DFT results

1. IrPt2Ge4 (C2/m): r²SCAN unscreened plasma energy of free electrons 3.79 eV, least unscreened plasma energy over polarisations 2.30 eV, lowest plasmon 19.75 eV, sunlight absorbed by an opaque piece 45 %, daylight through a 10 nm film 24 %, width of hyperbolic range 0.00 eV
2. Pt2TaGa (P6_3/mmc, no. 194): r²SCAN unscreened plasma energy of free electrons 2.80 eV, least unscreened plasma energy over polarisations 2.37 eV, lowest plasmon 14.97 eV, sunlight absorbed by an opaque piece 53 %, daylight through a 10 nm film 23 %, width of hyperbolic range 0.00 eV
3. Sr2Au3Al (Fmmm, no. 69): r²SCAN unscreened plasma energy of free electrons 4.37 eV, least unscreened plasma energy over polarisations 3.25 eV, lowest plasmon 8.11 eV, plasmonic quality −ε1/ε2 at 633 nm 0.76, sunlight absorbed by an opaque piece 34 %, daylight through a 10 nm film 41 %
4. YCuIn (P-62m, no. 189): r²SCAN unscreened plasma energy of free electrons 3.73 eV, least unscreened plasma energy over polarisations 2.44 eV, lowest plasmon 13.08 eV, sunlight absorbed by an opaque piece 43 %, daylight through a 10 nm film 26 %, width of hyperbolic range 0.00 eV
5. Nd2Fe12P7 (P-6, no. 174): r²SCAN unscreened plasma energy of free electrons 0.94 eV, lowest plasmon 19.16 eV, sunlight absorbed by an opaque piece 46 %, daylight through a 10 nm film 25 %, mean interband ε2 from 800 to 2500 nm 39
6. TiFePtAl (F-43m): r²SCAN unscreened plasma energy of free electrons 3.16 eV, lowest plasmon 17.71 eV, sunlight absorbed by an opaque piece 48 %, daylight through a 10 nm film 22 %, mean interband ε2 from 800 to 2500 nm 28
7. RhPd2Sn2 (Cmc21): r²SCAN unscreened plasma energy of free electrons 3.90 eV, least unscreened plasma energy over polarisations 2.55 eV, lowest plasmon 13.40 eV, plasmonic quality −ε1/ε2 at 633 nm 0.01, sunlight absorbed by an opaque piece 43 %, daylight through a 10 nm film 25 %
8. CePtAl5 (P4/mmm, no. 123): r²SCAN unscreened plasma energy of free electrons 3.47 eV, least unscreened plasma energy over polarisations 1.30 eV, lowest plasmon 15.80 eV, plasmonic quality −ε1/ε2 at 633 nm 0.04, sunlight absorbed by an opaque piece 44 %, daylight through a 10 nm film 25 %
9. Ca2Cu3ZnAl4 (P-4m2, no. 115): r²SCAN unscreened plasma energy of free electrons 6.03 eV, least unscreened plasma energy over polarisations 5.13 eV, lowest plasmon 13.17 eV, plasmonic quality −ε1/ε2 at 633 nm 1.2, sunlight absorbed by an opaque piece 28 %, daylight through a 10 nm film 37 %
10. CoNi3 (I4/mmm): r²SCAN unscreened plasma energy of free electrons 6.83 eV, least unscreened plasma energy over polarisations 6.41 eV, lowest plasmon 11.54 eV, plasmonic quality −ε1/ε2 at 633 nm 0.46, sunlight absorbed by an opaque piece 28 %, daylight through a 10 nm film 17 %
11. LaPt2Sb2 (P4/nmm): r²SCAN unscreened plasma energy of free electrons 3.92 eV, least unscreened plasma energy over polarisations 2.80 eV, lowest plasmon 14.40 eV, sunlight absorbed by an opaque piece 45 %, daylight through a 10 nm film 26 %, width of hyperbolic range 0.00 eV
12. Mg3Zn9Ga2 (Immm, no. 71): r²SCAN unscreened plasma energy of free electrons 7.00 eV, least unscreened plasma energy over polarisations 6.36 eV, lowest plasmon 12.49 eV, plasmonic quality −ε1/ε2 at 633 nm 0.88, sunlight absorbed by an opaque piece 18 %, daylight through a 10 nm film 12 %
13. Ti2Pd8Au (C2/m, no. 12): r²SCAN unscreened plasma energy of free electrons 3.51 eV, least unscreened plasma energy over polarisations 3.37 eV, lowest plasmon 8.72 eV, plasmonic quality −ε1/ε2 at 633 nm 0.03, sunlight absorbed by an opaque piece 36 %, daylight through a 10 nm film 14 %
14. La10Ge3P3 (P-62m, no. 189): r²SCAN unscreened plasma energy of free electrons 1.65 eV, least unscreened plasma energy over polarisations 1.59 eV, lowest plasmon 10.72 eV, sunlight absorbed by an opaque piece 52 %, daylight through a 10 nm film 33 %, width of hyperbolic range 0.00 eV
15. Fe2MnGe (F-43m, no. 216): r²SCAN unscreened plasma energy of free electrons 5.74 eV, lowest plasmon 19.24 eV, sunlight absorbed by an opaque piece 43 %, daylight through a 10 nm film 30 %, mean interband ε2 from 800 to 2500 nm 20
16. Ag4ZnGa2 (Immm): r²SCAN unscreened plasma energy of free electrons 7.04 eV, least unscreened plasma energy over polarisations 6.84 eV, lowest plasmon 10.23 eV, plasmonic quality −ε1/ε2 at 633 nm 1.3, sunlight absorbed by an opaque piece 21 %, daylight through a 10 nm film 23 %
17. SrIn3Sn (Cmcm, no. 63): r²SCAN unscreened plasma energy of free electrons 5.00 eV, least unscreened plasma energy over polarisations 2.41 eV, lowest plasmon 11.03 eV, sunlight absorbed by an opaque piece 36 %, daylight through a 10 nm film 15 %, width of hyperbolic range 0.19 eV
18. Ti5CoZn4 (P4/mmm, no. 123): r²SCAN unscreened plasma energy of free electrons 2.93 eV, least unscreened plasma energy over polarisations 1.55 eV, lowest plasmon 14.87 eV, sunlight absorbed by an opaque piece 46 %, daylight through a 10 nm film 24 %, width of hyperbolic range 0.00 eV
19. CsPd2Cl8 (P2/m): r²SCAN+rVV10 unscreened plasma energy of free electrons 2.60 eV, least unscreened plasma energy over polarisations 0.10 eV, lowest plasmon 3.49 eV, width of clear window above plasmon 4.48 eV, sunlight absorbed by an opaque piece 63 %, daylight through a 10 nm film 55 %
20. Y6BSe3S2 (C2/m, no. 12): r²SCAN unscreened plasma energy of free electrons 4.02 eV, least unscreened plasma energy over polarisations 3.40 eV, lowest plasmon 17.00 eV, sunlight absorbed by an opaque piece 59 %, daylight through a 10 nm film 63 %, width of hyperbolic range 0.00 eV
21. Ca2Ni4GaSn3 (P-4m2, no. 115): r²SCAN unscreened plasma energy of free electrons 4.77 eV, least unscreened plasma energy over polarisations 3.95 eV, lowest plasmon 13.29 eV, plasmonic quality −ε1/ε2 at 633 nm 0.73, sunlight absorbed by an opaque piece 36 %, daylight through a 10 nm film 40 %
22. AcAuGa6 (P4/mmm, no. 123): r²SCAN unscreened plasma energy of free electrons 4.73 eV, least unscreened plasma energy over polarisations 3.40 eV, lowest plasmon 13.29 eV, sunlight absorbed by an opaque piece 35 %, daylight through a 10 nm film 17 %, width of hyperbolic range 0.00 eV
23. Pd8ZnSi2 (C2/m, no. 12): r²SCAN unscreened plasma energy of free electrons 4.86 eV, least unscreened plasma energy over polarisations 4.67 eV, plasmonic quality −ε1/ε2 at 633 nm 0.24, sunlight absorbed by an opaque piece 37 %, daylight through a 10 nm film 28 %, width of hyperbolic range 0.00 eV
24. Rh2ZrGa (Fm-3m, no. 225): r²SCAN unscreened plasma energy of free electrons 4.17 eV, lowest plasmon 14.75 eV, sunlight absorbed by an opaque piece 53 %, daylight through a 10 nm film 34 %, mean interband ε2 from 800 to 2500 nm 15